Simulation summary

Q: What does PBEsol give for zinc-blende cadmium(II) selenide (F4̄3m, cubic) (-0.75% equibiaxial strain in (111))?
A: The energy difference ΔE with respect to the unstrained lattice is 1.047 meV per atom and the ⟨σ∥⟩ (tension positive) is -0.649 GPa.